trigonal MnV3Se8 (P-3m1) by rVV10 (remark: doubtful: the cell and its end members may not have kept one structure) => energy of mixing from MnSe2 and VSe2 in the P-3m1 structure 12.37 meV/atom